Simulation summary

[HSE06-D3(BJ)//r²SCAN+rVV10] amorphous HfO₂ with 6.7 OH/nm², reaction O-H* + ZnEt2 → O-ZnEt* + C2H6 (ZnEt2 = diethylzinc), 1.19 nm² cell (remark: r2SCAN+rVV10 missed its lab check on barriers; one patch of a glass that a learned potential made): activation barrier (from the adsorbed state) = 0.71 eV, transition-state energy (relative to the separated reactants) = -0.46 eV